Calculated properties

| Crystal | System | Functional | Remark | Quadrupole coupling C_Q of ¹⁷O [MHz] | Field-gradient asymmetry η |
|---|---|---|---|---|---|
| amorphous InGaZnO4 (cooled at 3 K/ps) | O atom (bonded to 1 In, 1 Ga and 2 Zn at 1.85 to 2.14 Å), defect-free, quenched sample 3 | DFT-r2SCAN | such values missed their lab check; a learned potential made the glass; the sign means little, as η is near 1 | 2.27 | 0.91 |